Computed values

According to MACE-MPA-0 (machine-learned potential), Ti6ZnSn (No. 123) has a Ti3Sn–Ti3Zn mixing energy (Pm-3m endmembers as reference) of 7.703 meV/atom.